According to rVV10, a sheet of 1T-TiSSe [P3m1] (1 layer) has a density of states at the Fermi energy of 0.267 states/eV per atom. According to DFT (r2SCAN), Si$_3$C$_2$Ge [Imm2] has a unit-cell parameter a of 3.239 Å, a b of 10.12 Å and a c of 4.807 Å. At the hybrid DFT (HSE06) level, In2PAs [R3m] shows a calculated band-gap energy of 0.6 eV. According to DFT (PBEsol), a (11-20)-oriented BeZn$_2$S$_2$Se surface [P3m1] (3.7 Å film) has a conduction band minimum below the vacuum level of 3.0 eV. According to r2SCAN+D3(BJ), As at the S position (AsS) (site 3 of 3) in W$_4$S$_3$Se$_5$ [P3m1] (11.1% As) has a unit-cell parameter a of 3.259 Å, a c of 25.56 Å, a mean dopant-site bond length (CN = 3) of 2.520 Å and an atomic volume change ΔΩ/Ω$_0$ of 0.262 %. According to DFT (PBE), the (010) surface of Ge2STe [Cm] (8.1 Å film) has a surface energy σ of 0.2 J/m². At the DFT (LDA) level, a neutral Mo-on-P antisite (MoP) in NiMoP$_2$ (nickel molybdenum phosphide) [P6$_3$/mmc] (32-atom cell) shows a density of states within about 0.4 eV of the Fermi energy of 0.388 states/eV per atom. At the DFT (PBE) level, a (100)-oriented intermetallic FeCoNi surface [I4mm] (6.2 Å film) shows a calculated band-gap energy of 0.0 eV. At the WC level, the (110) facet of metacinnabar (mercury sulfide) (12.5 Å film) shows a conduction band minimum below the vacuum level of 4.7 eV. At the DFT (PBEsol) level, Zr at the Ti position (ZrTi) (next to 6 Si, 2 Ti and 4 W) in Ti$_2$WMoSi$_4$ (titanium tungsten molybdenum silicide) [Pmm2] (1 in 8) shows a substitution energy of 0.5 eV. At the DFT (PBE) level, a (11-20)-oriented TaSiC$_2$ surface [R3m] (6.4 Å film) shows a conduction band minimum below the vacuum level of 4.1 eV. At the PBE+D4 level, a neutral O vacancy (next to 4 Mg and 2 Zn) in Mg5Zn2O7 [C2/m] (42-atom cell, from the pure elements) (remark: doubtful: it includes the strain energy of another functional's geometry) shows a defect formation energy of 5.6 eV.